DFT results

Formula & Symmetry & Method & Remark & Enthalpy of mixing ΔH$_{mix}$ from the R3 end members Al$_{3}$GaO$_{6}$ and Sc$_{3}$GaO$_{6}$ [meV per atom] \\
\hline
Sc2AlGaO6 & R3 & WC & doubtful: it includes the strain energy of another functional's geometry & 12.36 \\